We ran r²SCAN + Landauer transport on the Ta impurity in the coherent twin boundary (Σ3 [1-10](111) symmetric tilt) of FCC Cu (substituting for Cu, 3.01 solute atoms per nm²) (remark: this method missed its lab check on pure metals' clean boundaries; the solute hardly binds there; the solute's site lies off the boundary plane; may not be converged) and found that its change in specific resistance relative to the clean grain boundary is 0.75 fΩ m², its RA is 0.775 fΩ m², its average reflection probability R is 46.4 % and its G/A (Landauer) is 0.5984 ×10¹⁵ S/m².
We ran r²SCAN-D4/SMD//B3LYP-D4 on the reaction of HF with GeH(OH)(GeH3)2 in water to give H2O and GeHF(GeH3)2 (undissociated molecules at 1 mol/L in pure water, no explicit solvent) (remark: checked against only a few measurements; the continuum hydrates HF too weakly) and found that its free-energy change ΔG from reactants to products at 25 °C is -32.9 kJ/mol.
We ran CCSD(T)//ωB97X-D3(BJ) on the reaction RuO3(g) → RuO2(g) + O(g) (remark: not checked against measurements; some of this molecule's thresholds have a large triples correction) and found that its BDE at 0 K is 4.58 eV.
We ran r²SCAN on an O atom (neighbours Zn at 1.94 Å (which has 3 O), Zn at 2.06 Å (3 O), In at 2.20 Å (5 O), In at 2.21 Å (5 O); 2.78 Å from the defect) at an O vacancy (charge +2; the missing O was bonded to 1 In and 3 Zn; nearest metals In at 2.0 Å, Zn at 2.0 Å, Zn at 2.3 Å, Zn at 3.1 Å and Zn at 3.2 Å) in reduced-density amorphous InGaZnO4 (ρ = 4.75 g cm⁻³) (remark: such values missed their lab check; a learned potential made the glass) and found that its C_Q (e²qQ/h) of ¹⁷O is 1.95 MHz and its quadrupolar asymmetry parameter η_Q is 0.64.
We ran optB88-vdW//rev-vdW-DF2 on CH3C(CH)N adsorbed on the Mo (111) facet (remark: the same calculation in rev-vdW-DF2 missed its lab check) and found that its formation energy E_f with respect to gaseous CH4, NH3 and H2 is 1.19 eV.
We ran r²SCAN+rVV10 on one NH3 molecule in a-SiBCN containing 8 at.% H (Si28B24N54C8H10 cell) (at one cell's bottleneck, in a ring of 4 Si, 5 B and 9 N atoms, centred 1.65 Å from the nearest atom of the undisturbed glass, closest contact N to H 1.84 Å) (remark: not checked against measurements; the glass is a bond-switching model; for the intact gas, which may also react with the glass; a lower path may be missing) and found that its permeation activation energy E_P (maximum along the most favorable pathway through the glass, measured from the free gas) is 0.14 eV, its bottleneck energy of the easiest diffusion path through the glass, relative to the most stable site is 1.54 eV and its ZPE correction to the permeation barrier is 0.10 eV.
We ran r²SCAN with semicore states on an O atom (bonded to 4 In and 1 Zn at 2.02 to 2.46 Å) in amorphous In-Ga-Zn-O (In:Ga:Zn = 4:1:1) (defect-free, quenched sample 3) (remark: such values missed their lab check; a learned potential made the glass; the sign means little, as η is near 1) and found that its C_Q (e²qQ/h) of ¹⁷O is 0.87 MHz.
We ran scalar-relativistic r²SCAN on an isolated O⁰–Ir⁰ atom pair (lowest electronic state found, relative to the separate atoms) (remark: not checked against measurements; lacks spin-orbit coupling, which matters here) and found that its interaction energy ΔE_int at 0.8 Å is 150.4 eV, its interaction energy ΔE_int at 0.9 Å is 84.31 eV, its interaction energy ΔE_int at 1 Å is 46.44 eV, its interaction energy ΔE_int at 1.1 Å is 23.91 eV, its interaction energy ΔE_int at 1.2 Å is 10.36 eV and its interaction energy ΔE_int at 1.3 Å is 2.419 eV.
We ran scalar-relativistic CCSD(T) on an isolated pair of neutral He atoms (lowest electronic state found, relative to the separate atoms) (remark: the same calculation in r2SCAN missed its lab check on noble gases' repulsion below 80 eV) and found that its interaction energy ΔE_int at 0.25 Å is 88.43 eV, its interaction energy ΔE_int at 0.3 Å is 65.58 eV, its interaction energy ΔE_int at 0.35 Å is 51.36 eV, its interaction energy ΔE_int at 0.45 Å is 33.55 eV, its interaction energy ΔE_int at 0.5 Å is 27.64 eV and its interaction energy ΔE_int at 0.6 Å is 18.96 eV.
When Rh(100) surface in Fm-3m, #225 (17.1 Å slab, relaxed in the 1×1 cell, cut between atomic planes 1.90 Å apart, for the Rh atom 1.81 Å below the outermost atom) is calculated with r²SCAN, the outward relaxation relative to the bulk-terminated position is 0.02 angstrom, the lateral atomic relaxation from the bulk-truncated position is 0.00 angstrom, the QTAIM atomic charge is 0.05 e and the minimum Rh-Rh distance is 2.627 angstrom.
We ran harmonic transition-state theory on optB88-vdW//rev-vdW-DF2 on the reaction MoN(CO)3* → Mo(CO)3* + N* on Mo/N-terminated β-Mo2N(001) (remark: the same calculation in rev-vdW-DF2 missed its lab check on barriers) and found that its log₁₀ of the forward rate constant k_f (s⁻¹) at 200 °C is 8.3, its log₁₀ of the forward rate constant k_f (s⁻¹) at 300 °C is 9.2, its log₁₀ of the forward rate constant k_f (s⁻¹) at 400 °C is 9.8 and its base-10 logarithm of the per-site reverse rate constant in s⁻¹ at 300 °C and unit coverages is 8.1.
We ran r²SCAN on a vacancy on the O sublattice neighboring a substitutional B impurity at the Si site in alpha-quartz SiO2 in P3_221, #154 (charge 0, C1 symmetry, local vibrational mode: the highest of 4, mainly a stretch of O-B) and found that its KE(defect B)/KE(mode) is 0.53, its fraction of the mode's kinetic energy on one O atom 1.36 Å from the defect B atom is 0.31, its fractional contribution to the mode's kinetic energy from the larger contributor of 2 oxygen atoms 1.37 Å from the defect's boron is 0.04, its KE(O)/KE(mode) for O at 1.37 Å from defect B (lower ratio of 2 such atoms) is 0.02 and its polar angle θ of the displacement relative to c (defect B) is 44 °.
We ran ωB97M-V//ωB97X-D3(BJ) on the fragmentation of gaseous (CF3)2CHOH into CF3CHOH and CF3⁻ upon electron capture (parent molecule: hexafluoroisopropanol) (remark: not checked against measurements) and found that its thermochemical threshold at 0 K is 2.01 eV.
When a surface Si atom (bonded to 3 Si, and to Cl of the adsorbate; 0.4 Å below the adsorbate-free surface's top heavy atom; one of 2 alike) beside reacted TaCl5 (split into Cl4Ta (on Si) and Cl (on Si)) on bare Si(100), with buckled dimers (p(2×2)) (coverage 0.85 per nm²) is calculated with r²SCAN on r²SCAN+rVV10 geometries (remark: other products may be lower), the Bader effective charge of silicon in the ground state is 0.55 e, the Bader charge on Si in the core-hole state, including the charge of the hole is -0.48 e and the CLS_max − CLS_min for Si 2p3/2 over like atoms (initial state) is 0.12 eV.
We ran HSE06-D3//r²SCAN+rVV10 on CF2 adsorbed on fluorinated monoclinic ZrO2(-111), with 18.0 F per nm² (coverage 0.75 per nm², intact) (remark: not checked against measurements; the surface is metastable, as it has a lower form) and found that its energy of adsorption, negative when adsorption is favorable is -0.86 eV.
When I41/amd TiO2 (anatase) as a freestanding (001) slab 6 cation layers thick (2×2 cell, with 3 HF taken up on each face per 57 Å² cell) is calculated with one-shot HSE06 on r²SCAN+rVV10 orbitals and geometries (remark: not checked against measurements; sensitive to the arrangement of H; the k-mesh can miss a band edge), the mean ionization potential (IP) of the top and bottom surfaces is 8.50 eV.
We ran ωB97X-D3(BJ) on the reaction of NbBr5 with N2H4 to form Nb(NH2NH)Br4 and HBr in the gas phase and found that its entropy of the singlet transition state for step 2 of 2 relative to the separated reactants at 298 K and 1 bar is -169.2 J/(mol K) and its zero-point part of the activation enthalpy with respect to the separated reactants in step 2 of the 2-step singlet mechanism is -6.9 kJ/mol.
We ran rev-vdW-DF2 on the reaction MoOBr2* → MoBr2* + O* on Si-terminated hexagonal MoSi2(10-11) and found that its d_TS(Mo-O), breaking bond is 2.82 angstrom, its abs(ν_imag) at the TS, rigid slab is 127 1/cm, its net Bader charge of the adsorbate at the transition state is -1.88 e and its ZPE difference between transition state and initial state is -0.02 eV.
When a substitutional F impurity at the O site in baddeleyite-type HfO2 (in its lowest form at each charge) is calculated with HSEsol (remark: the supercell may bias an open shell's anisotropy; not checked against measurements), the lowest principal elastic dipole moment at charge 0 (positive sign: defect expands the lattice) is -0.1 eV, the P_2 (q = 0), elastic dipole tensor eigenvalue with P_1 ≤ P_2 ≤ P_3 (positive for expansion) is 1.4 eV and the largest principal value of the elastic dipole tensor in charge state 0 (positive for lattice expansion) is 5.3 eV.
We ran rev-vdW-DF2 on a 6-layer stack of InSe in AbbA BccB CaaC AbbA BccB CaaC stacking (sites lettered from the bottom, anions in capitals) (remark: not checked against measurements) and found that its interlayer distance between the facing atomic planes of layers 1 and 2 from the bottom is 3.013 angstrom, its interlayer distance between the facing atomic planes of layers 2 and 3 from the bottom is 3.005 angstrom, its interlayer distance between the facing atomic planes of layers 3 and 4 from the bottom is 3.002 angstrom, its interlayer distance between the facing atomic planes of layers 4 and 5 from the bottom is 3.004 angstrom and its interlayer distance between the facing atomic planes of layers 5 and 6 from the bottom is 3.014 angstrom.
When the gas-phase dissociation RhCp(SMe2) → Rh(SMe2) + Cp is calculated with r²SCAN-D4//ωB97X-D3(BJ) (remark: not checked against measurements; a ground state's spin is unsure), the BDE at 0 K is 3.25 eV.
We ran PBE0-D3(BJ)/SMD//B3LYP-D4 with 12 explicit outer waters on the reaction of [Mo(H2O)6]³⁺ with NH2OH in water to yield [Mo(NH2OH)(H2O)5]³⁺ and H2O (ligand, in any protonation state: hydroxylamine) (remark: the same calculation in ωB97M-V/SMD missed its lab check; the method's mean absolute error on like measurements is 2.2 log units) and found that its log₁₀ K_bind (25 °C) is 5.2.
We ran a collision-limit estimate on ωB97M-V//PBE0-D3(BJ) on the gas-phase reaction Ba(acac)2 → Ba(acac) + acac (acac: acetylacetonato) (remark: not checked against measurements) and found that its log10 k_∞ (s⁻¹), upper bound, 200 °C is -33.1, its log10 k_∞ (s⁻¹), upper bound, 300 °C is -23.8 and its log10 k_∞ (s⁻¹), upper bound, 400 °C is -17.2.
When the gas-phase dissociation SiH3(NHMe) → SiH3 + NHMe is calculated with ωB97M-V//ωB97X-D3(BJ) (remark: not checked against measurements), the BDE at 0 K is 4.11 eV.